Calculated properties

| crystal | system | theory | remark | total intrinsic atomic orbital (IAO) charge on the outer waters [e] |
|---|---|---|---|---|
| aqueous species Sr(C4H4O6)(OH)(H2O)5⁻ | dodecahedral, singlet, ligand bound by 2 carboxyl O, protonated at alcohol O ×2; ligand, in any protonation state: L-tartrate | ωB97M-V/SMD//B3LYP-D4 with 12 explicit outer waters | - | -0.32 |
| aqueous-phase [Zn(C7H4O3)(H2O)4] | octahedral, singlet, ligand bound by 1 carboxyl O and 1 phenolic O; ligand, in any protonation state: salicylate | ωB97M-V/SMD//B3LYP-D4 with 12 explicit outer waters | a structure keeps a stray imaginary mode | 0.02 |
| [Cd(C6H5O2)(H2O)4]+ (solvent: water) | octahedral, singlet, ligand bound by 1 phenolic O and 1 phenolic OH, protonated at coordinated phenolic O; ligand, in any protonation state: catecholate | ωB97M-V/SMD//B3LYP-D4 with 12 explicit outer waters | - | 0.25 |
| aqueous-phase [Fe(CH2N5)2(H2O)4] | octahedral, quintet, ligand bound by 2 ring N; ligand, in any protonation state: 5-aminotetrazolate | ωB97M-V/SMD//B3LYP-D4 with 12 explicit outer waters | - | -0.16 |
| aqueous species VF3(OH)(H2O)2⁻ | octahedral structure, 2S + 1 = 3 | ωB97M-V/SMD//B3LYP-D4 with 12 explicit outer waters | - | -0.22 |
| aqueous [Ge(C9H6NO)(OH)4]⁻ | octahedral, singlet, ligand bound by 1 phenolic O and 1 ring N; ligand, in any protonation state: 8-hydroxyquinolinate | ωB97M-V/SMD//B3LYP-D4 with 12 explicit outer waters | - | -0.36 |
| aqueous [Zr(C6H5O3)(OH)(H2O)4]²⁺ ion | pentagonal bipyramidal, singlet, ligand bound by 1 carbonyl O and 1 phenolic O; ligand, in any protonation state: maltolate | ωB97M-V/SMD//B3LYP-D4 with 12 explicit outer waters | - | 0.59 |
| aqueous [Fe(C2H7NO)2(H2O)2]²⁺ | octahedral, quintet, ligand bound by 2 alcohol OH and 2 amine N, protonated at coordinated alcohol O ×2; ligand, in any protonation state: ethanolamine | ωB97M-V/SMD//B3LYP-D4 with 12 explicit outer waters | - | 0.35 |
| [Ga(C5H7O2)2(H2O)2]+ (solvent: water) | octahedral, singlet, ligand bound by 4 carbonyl O; ligand, in any protonation state: acetylacetonate | ωB97M-V/SMD//B3LYP-D4 with 12 explicit outer waters | - | 0.14 |
| aqueous species Ce(C3H2O4)2(H2O)4⁻ | square antiprismatic, doublet, ligand bound by 4 carboxyl O; ligand, in any protonation state: malonate | ωB97M-V/SMD//B3LYP-D4 with 12 explicit outer waters | - | -0.31 |
| aqueous [Ba(HO2)(OH)(H2O)5] | capped trigonal prismatic, singlet, ligand bound by 1 OH, protonated at coordinated O; ligand, in any protonation state: peroxide | ωB97M-V/SMD//B3LYP-D4 with 12 explicit outer waters | a species may have a lower form | -0.08 |
| aqueous [Sr(C6H5O7)(OH)(H2O)4]²⁻ | square antiprismatic, singlet, ligand bound by 1 alcohol OH and 2 carboxyl O, protonated at coordinated alcohol O; ligand, in any protonation state: citrate | ωB97M-V/SMD//B3LYP-D4 with 12 explicit outer waters | - | -0.42 |
| aqueous-phase [Sc(SO4)(OH)(H2O)5] | pentagonal bipyramidal, singlet, ligand bound by 1 sulfuryl O; ligand, in any protonation state: sulfate | ωB97M-V/SMD//B3LYP-D4 with 12 explicit outer waters | - | 0.09 |